According to r2SCAN meta-GGA, Sr2CuIO6 (I4/m, no. 87) has a n(Cu 3d) per atom summed over filled states of 9.5, a copper 3d band centre (filled states only, Fermi level at zero) of -1.39 eV, a n(I 5p) per atom summed over filled states of 1.6, an iodine 5p band centre (filled states only, Fermi level at zero) of -8.29 eV, a n(O 2p) per atom summed over filled states of 5.0 and an oxygen 2p band centre (filled states only, Fermi level at zero) of -4.37 eV.